DFT results

Within TASK, a vacant oxygen site near the boundary between amorphous Al<sub>2</sub>O<sub>3</sub> and the (-201) face of β-phase Ga<sub>2</sub>O<sub>3</sub> (3-coordinated site (all Al) in amorphous Al<sub>2</sub>O<sub>3</sub>, 1.9 Å away from interface 2) (remark: one site in one model; a lower structure may be missing; the same calculation in HSE06 missed its lab check) is found to have an effective correlation energy U for defect charge q = +1 of -1.27 eV.
Within ωB97M(2)//PBE0-D3(BJ), the gas-phase reaction TaH(OMe)4 → Ta(OMe)3 + MeOH (remark: not checked against measurements) is found to have a ΔH(298 K) of reaction of 244.6 kJ mol⁻¹.
Within PBEsol on r2SCAN+rVV10 geometries, a SrTiO<sub>3</sub>–SrSnO<sub>3</sub> perovskite superlattice with (111) orientation (2 and 2 cation planes in turn, stress-free, space group Pc, pseudocubic axes a ≤ b ≤ c) (remark: this method missed its lab check) is found to have an electronic contribution to the permittivity along a of 5.09, a high-frequency dielectric constant along b of 5.12 and an optical permittivity ε<sub>∞</sub> along c of 5.12.
Within HSE06 on r2SCAN geometries, a Ga atom (bonded to 4 O at 1.82 to 1.87 Å) (the 3rd highest in coupling of 3 such) in low-density a-InGaZnO<sub>4</sub> model with ρ = 5.53 g·cm⁻³ (quenched sample no. 1, free of defects) (remark: such values missed their lab check; a learned potential made the glass) is found to have a ⁷¹Ga quadrupole coupling constant (C_Q) of 13.2 MHz.
Within r2SCAN+rVV10//rev-vdW-DF2, the reaction dmpd* → CH3C(CH2)CC(CH2)CH3* + H* on Ru(10-11) (dmpd: 2,4-dimethylpentadienyl) (remark: not checked against measurements) is found to have a ΔE<sub>rxn</sub> (species adsorbed separately) of -0.45 eV.
the bond scission of adsorbed SiF<sub>2</sub>CH<sub>3</sub> that gives CH<sub>3</sub>* and SiF<sub>2</sub>* on Si-terminated MoSi<sub>2</sub>(112) with the tetragonal crystal structure was studied in rev-vdW-DF2 (remark: this method missed its lab check; only an estimate, as no saddle converged), where its activation energy from the adsorbed reactant equals 0.84 eV.
Within r2SCAN-D4//ωB97X-D3(BJ), gaseous CoF(CO)3 (name: tricarbonylfluorocobalt) (remark: a ground state's spin is unsure) is found to have a ΔE<sub>elec</sub>(singlet − triplet) of 0.31 eV.
An ordered monolayer of the silanetriol C12H28O3Si (O-H* + R-Si(OH)3 → O-Si(OH)2R* + H2O, R = dodecyl) on silanol-terminated alpha-quartz SiO<sub>2</sub>(0001) (9.7 OH nm⁻², all geminal) (coverage 4.87 molecules nm⁻², 1 per surface cell) was studied in rev-vdW-DF2 (remark: this kind of calculation missed its lab check; the silanes aren't cross-linked; includes a rearrangement of the surface), where its monolayer thickness (top atom of the uncoated surface to top atom of the molecules, excluding H) equals 14.5 Å.
Ga-substituted wurtzite Al<sub>0.67</sub>Sc<sub>0.33</sub>N (8.33% cation-site substitution) (Al<sub>28</sub>Sc<sub>16</sub>Ga<sub>4</sub>N<sub>48</sub> SQS (one configuration), (0001) film strained biaxially by -1%, homogeneous +P to -P or reverse switching through the layered hexagonal structure) was studied in r2SCAN+rVV10 (remark: not checked against measurements), where its switching barrier E<sub>b</sub> equals 314.2 meV per formula unit and its end-point energy difference of the switching path (final minus initial) at fixed dopant arrangement equals 1.7 meV per formula unit.
the surface reaction Mo(NH<sub>2</sub>)Cl(ads) → MoCl(ads) + NH<sub>2</sub>(ads) on Mo/N-terminated β-Mo<sub>2</sub>N(001) was studied in rev-vdW-DF2, where its Mo–N distance in the transition state, breaking bond equals 2.97 Å, its imaginary frequency of the transition state (magnitude, rigid slab) equals 169 cm^-1, its Q<sub>ads</sub>^TS (Bader, net) equals -0.51 e and its zero-point energy correction to the forward activation energy equals -0.05 eV.
SnO<sub>2</sub> (P42/mnm) heavily doped with Ce to 1.7×10²¹ cm⁻³ (6.25% substitution of Sn) (neutral dopants arranged periodically, fixed undoped r2SCAN cell, without spin-orbit interaction) was studied in r2SCAN (remark: not checked against measurements), where its number of free carriers per dopant atom in the host bands equals 0.00.
Within PBEsol at r2SCAN's lattice, interstitial H next to interstitial N in wurtzite AlN (P63mc) (charge 0, C1 symmetry, local vibrational mode: the highest of 4, mainly a stretch of N-H) is found to have a harmonic frequency ω of 3116 cm^-1.
solid C14H36N8Si (SMILES CN(C)C(=N[Si](N=C(N(C)C)N(C)C)(N(C)C)N(C)C)N(C)C) (molecular crystal, space group P21/c, 4 formula units per primitive cell, hypothetical packing copied from the Ge analogue) was studied in r2SCAN-D4//rev-vdW-DF2 (remark: the same calculation in rev-vdW-DF2 missed its lab check on differences between like compounds), where its static sublimation energy without vibrational contributions equals 120.1 kJ mol⁻¹, its ΔH<sub>subl</sub> at 298 K (est., static energy less 2RT) equals 115.1 kJ mol⁻¹ and its D4 dispersion contribution to the static sublimation energy equals 79.7 kJ mol⁻¹.
the gas-phase reaction MoPhCl5 → MoCl5 + Ph was studied in a collision-limit estimate on PBE0-D3(BJ) (remark: not checked against measurements; at the collision or kT/h limit), where its log10 of the upper-bound first-order rate constant (s⁻¹) in the high-pressure limit at 400 °C equals 13.1.
substitutional W at a site 1.8 Å below the Cu(100) surface was studied in BEEF-vdW on rescaled rev-vdW-DF2 geometries (remark: the same calculation in rev-vdW-DF2 missed its lab check on pure metals), where its substitution energy of W for Cu relative to bulk W and bulk Cu equals 2.16 eV and its segregation energy ΔE<sub>seg</sub> referenced to a like site 5.4 Å beneath the surface (negative values favour this site) equals 0.03 eV.
Zn-site Al near the a-HfO<sub>2</sub>/a-InGaZn<sub>4</sub>O<sub>7</sub> interface (6.8 Å into the a-InGaZn<sub>4</sub>O<sub>7</sub> from interface 1) was studied in HISS (remark: one site in one model; shallow levels aren't counted), where its stable charge state across the a-InGaZn<sub>4</sub>O<sub>7</sub> band gap equals 1 e.
Within optB88-vdW//rev-vdW-DF2, the CHCOH/Ir(211) adsorption system (remark: the same calculation in rev-vdW-DF2 missed its lab check on binding energies) is found to have a harmonic-oscillator adsorption free energy at 10 Pa, 200 °C of -2.46 eV, a harmonic-oscillator adsorption free energy at 10 Pa, 300 °C of -2.18 eV and a harmonic-oscillator adsorption free energy at 10 Pa, 400 °C of -1.89 eV.
The reaction O-H* + Ru(EtCp)2 → O-Ru(EtCp)* + EtCpH (Ru(EtCp)2 = bis(ethylcyclopentadienyl)ruthenium) at a full inhibitor layer of 3-hexyne (bound by hexyne + H* → C6H11*; 2.7 per nm²) on amorphous TiO2 with 4.1 OH per nm² (1.46 nm² cell) was studied in r2SCAN+rVV10 (remark: an unconfirmed saddle; one patch of a glass that a learned potential made), where its transition-state H–C distance (reacting atoms) equals 1.35 Å, its transition-state Ru–O distance (reacting atoms) equals 2.17 Å, its transition-state O–H distance (reacting atoms) equals 1.28 Å, its smallest of 5 reacting Ru–C interatomic distances at the saddle point equals 2.15 Å and its longest reacting Ru–C bond distance in the transition-state structure, of 5 equals 3.04 Å.
Within transition-state theory on r2SCAN+rVV10, the reaction [C4H9S]* + HfCl4 → Cl* + [C4H9S]HfCl3 at a full inhibitor layer of butanethiol (bound by BuSH → C4H9S* + H*; 5.1 per nm²) on bare C54 TiSi<sub>2</sub>(001) surface (A = 1.57 nm², P = 10 Pa) (remark: not checked against measurements; a higher saddle may lie on the way; from a constrained structure, not a true saddle; other bonds change too; the slab has a lower form; with estimated vibrations) is found to have a log10 of the net rate per site in s⁻¹ at 150 °C, for this reaction in the absence of competing ones of -27.0, a log10 of the net rate per site in s⁻¹ at 250 °C, for this reaction in the absence of competing ones of -22.0 and a log10 of the net rate per site in s⁻¹ at 350 °C, for this reaction in the absence of competing ones of -18.5.
A Zn atom (bonded to 4 O and 1 H; to 4 O without the defect; 1.87 Å from the defect) at interstitial H (charge -1; as H on metal; nearest metals In at 1.8 Å, Zn at 1.9 Å, Zn at 1.9 Å, Zn at 2.3 Å and Ga at 3.2 Å) in a-In–Ga–Zn–O with cation ratio In:Ga:Zn = 2:1:1 was studied in LAK on r2SCAN geometries (remark: such values missed their lab check; a learned potential made the glass; usually not the lowest form at this charge), where its ⁶⁷Zn NQCC (C_Q) equals 21.7 MHz.
an isolated neutral P–In atom pair (lowest-energy electronic solution found, interaction potential in units of the bare nucleus–nucleus Coulomb energy) was studied in scalar-relativistic r2SCAN (remark: not checked against measurements), where its screening function at an interatomic distance of 0.25 Å equals 0.186, its screening function at an interatomic distance of 0.3 Å equals 0.149, its screening function at an interatomic distance of 0.35 Å equals 0.120, its screening function at an interatomic distance of 0.4 Å equals 0.0966, its screening function at an interatomic distance of 0.45 Å equals 0.0783 and its screening function at an interatomic distance of 0.5 Å equals 0.0643.
Within scalar-relativistic r2SCAN, an isolated pair of neutral Ar and Ni atoms (lowest electronic state found, the interaction energy over the bare nuclei's repulsion) (remark: not checked against measurements) is found to have a screening function at an interatomic distance of 1.1 Å of 0.00607, a screening function at an interatomic distance of 1.2 Å of 0.00420, a screening function at an interatomic distance of 1.3 Å of 0.00285, a screening function at an interatomic distance of 1.4 Å of 0.00189, a screening function at an interatomic distance of 1.5 Å of 0.00124 and a screening function at an interatomic distance of 1.6 Å of 0.000807.
Within r2SCAN with HSE06 band edges + a hydrogenic model with r2SCAN's band mass, a selenium-for-arsenic substitution (SeAs) in zinc-blende GaAs (growth conditions chosen to minimise the dopant's formation energy, chemical potentials of -1.38 eV (Se) and -0.9 eV (As) referenced to the elements) (remark: not checked against measurements) is found to have a formation energy in the 0 charge state with the Fermi level at the valence band maximum of 1.05 eV.
the reaction WOF4* + Al* → WOF3* + AlF* on W(110) was studied in RPBE//rev-vdW-DF2 (remark: the path may rise further; only an estimate, as no saddle converged), where its barrier height from the separately adsorbed reactants equals 0.25 eV.